formula & symmetry & functional & hole mass (harmonic mean over directions) [m_e] & shear modulus (Hill average) [GPa] & Young's modulus (Hill average) [GPa] & highest zone-centre vibration of the computed cell [cm⁻¹] & energy of mixing from SnSi3O8 and SnGe3O8 in the C2 structure [meV/atom] \\
\hline
SnSiGe$_2$O$_8$ & C2 & PBEsol & 3.345 & 19.40 & 39.91 & 1028 & 4.486 \\